## the intermediate in the aqueous cleavage of the Si-C bond of Si(OH)2-CH2 in the ring Si(OH)2CH2(SiH2CH2) (a cluster model of SiC or SiCO) by HF2⁻, 3 further explicit waters, etchant at 1 mol/L, associative path; at this point: adduct
B3LYP-D4/C-PCM results
internuclear distance of the scissile Si–C bond to the leaving group: 1.901 angstrom
length of the new Si-F bond: 1.781 angstrom
angle subtended at the central atom by the added group and the leaving group: 90 deg

## reactant complex of the gas-phase reaction CoCp2 + Si(OH)3(Si(OH)3) → Co(Si(OH)3)Cp + Si(OH)3(cyclo[CHCHCHCHCH]), doublet; second reactant: a molecular model of an oxygen vacancy, which is an Si-Si bond; surface modeled: silica
ωB97X-D3(BJ) results
Si-C internuclear distance for the bond formed in going from reactants to products: 3.76 angstrom
Mayer bond order for the silicon–carbon bond established in the course of the reaction: 0.00

## first transition state in the aqueous cleavage of the Si-C bond of SiH-CH2 at a corner of the cage Si4(CH2)6, whose other corners bear H (a cluster model of SiC) by water, 3 further explicit waters, in pure water, associative path; at this point: Si-O forms and 2 H transfers
B3LYP-D4/C-PCM results
internuclear distance of the scissile Si–C bond to the leaving group: 1.924 angstrom
imaginary frequency (absolute value): 210 cm^-1
d(Si–O) of the forming bond: 1.821 angstrom
angle between the forming bond and the leaving-group bond: 119 deg

## gas-phase ligand-exchange TS for Si(CH$_2$CH$_3$)$_3$(CH$_3$) + Zn(C$_2$H$_5$)$_2$ → Si(CH$_2$CH$_3$)$_4$ + Zn(C$_2$H$_5$)(CH$_3$), on the singlet potential energy surface
ωB97X-D3(BJ) results
Si-C distance (breaking bond): 2.36 angstrom
MBO of the breaking Si–C bond: 0.40
Zn-C distance (breaking bond): 2.12 angstrom
MBO of the breaking Zn–C bond: 0.49
bond-forming Si···C distance: 2.37 angstrom
BO_Mayer(Si–C) of the forming bond: 0.44